Within PET-MAD-S 1.6 (machine-learned potential), HgNaF₃ (R3c) is found to have a mean atomic volume of 15 Å³/atom.
Within PBEsol, Al4NP3 (R3m) is found to have a mean atomic volume of 18 Å³/atom.
Within HSE06, MnTlCl₃ (Pnma) is found to have a mean atomic volume of 26 Å³/atom.
Within HSE06, InScLi₂Te₄ (Fdd2) is found to have a mean atomic volume of 26 Å³/atom.
Within r2SCAN, In₁₂NiCo (I4/mmm) is found to have a mean atomic volume of 23 Å³/atom.
Y₄SbP₂Bi (P4/mmm) was studied in PBEsol, where its mean atomic volume equals 26 Å³/atom.
Within r2SCAN, Ga₃CuTi₃ (C2/m) is found to have a mean atomic volume of 15 Å³/atom.
Co₄LaSi (Cmmm) was studied in PBEsol, where its mean atomic volume equals 14 Å³/atom.